- Pd1 Sc1 Zn1 in #189: DFT-r2SCAN volume per atom 17.1 Å3/atom
- Ge2 La1 Ni2 in #139: DFT-r2SCAN volume per atom 17.3 Å3/atom
- Au3 Ge1 Sr1 in #129: DFT-r2SCAN total magnetic moment per atom 0.00 μB per atom
- B8 F32 Ga7 Mn1 in #1: DFT-r2SCAN (remark: the magnetic order is undecided) total magnetic moment per atom 0.12 μB per atom
- Pt32Be in Pm-3m, no spin: DFT-r2SCAN D_calc 20.77 g/cc, E_coh per atom 5.63 eV atom⁻¹, density of states at the Fermi level 1.739 per eV per atom
- Li3 P1 S4 in #121: DFT-r2SCAN K0 35 GPa
- CuCd2GaTe4 in I-42m: r2SCAN+rVV10 formation energy of the most stable exchange antisite pair 0.08 eV
- Co2 Ga1 Li1 in #139: DFT-r2SCAN (remark: the magnetic order is undecided) largest atomic magnetic moment 1.44 μ_B, magnetisation μ0M 0.66 T, modulus of the electron spin polarization P(EF) 8 %
- Ge1 Ti2 Zr1 in #82: DFT-r2SCAN largest atomic magnetic moment 0.48 μ_B, magnetisation μ0M 0.00 T, modulus of the electron spin polarization P(EF) 0.00 %
- Dy1 Ge1 Pd1 in #44: DFT-r2SCAN ΔEf -1.06 eV atom⁻¹
- P4O3S6 in P21/m: r2SCAN+rVV10 volume per atom 21.0 Å3/atom
- L21 Co2FeSi(331) slab: DFT-r2SCAN work function Φ 4.37 eV
- Ag1 Al1 P2 S6 in #43: the study of doping limits (r2SCAN+rVV10, against HSE06's band edges) VBM-referenced Fermi energy at the hole-doping limit 0.57 eV, EC − EF at the n-type doping limit 1.58 eV
- Sr3V5O12 in Ia-3d: DFT-HSE06 theoretical VBM–CBM gap 1.71 eV
- Al1 Br48 Sb15 in #8: HSE06+D3 ΔEf -0.65 eV atom⁻¹
- Ruddlesden-Popper Ba2PbO4: DFT-HSE06 theoretical min. direct gap 3.15 eV
- Co1 Pd3 Si8 in #221: DFT-r2SCAN total magnetic moment per atom 0.00 μB per atom
- Al1 Ni3 O6 in #164: r2SCANh ΔEf -1.66 eV atom⁻¹
- As24 Co23 In1 Rh24 in #6: DFT-r2SCAN (remark: the magnetic order is undecided) total magnetic moment per atom 0.23 μB per atom
- Sr2Ga2GeO7 melilite: r2SCAN+rVV10 ΔEf -2.55 eV atom⁻¹
- N2 Ti3 in #12: DFT-r2SCAN D_calc 5.05 g/cc, formation energy with respect to competing phases 5 meV per atom, E_coh per atom 6.40 eV atom⁻¹, density of states at the Fermi level 0.55 per eV per atom
- Al2 Bi1 P1 in #122, Mg at an interstitial site (Mg(i)): the study of a defect (r2SCAN+rVV10, against HSE06's band edges) defect formation energy E_f (EF at midgap, most favorable chemical potentials) 1.64 eV, midgap interstitial formation energy E_form relative to the elemental phase 1.12 eV
- Y3HgSe2 in P-3m1: r2SCAN+rVV10 ΔEf -1.57 eV atom⁻¹
- La1 Na1 O3 Pd1 in #12: G0W0 with spin-orbit coupling theoretical VBM–CBM gap 2.19 eV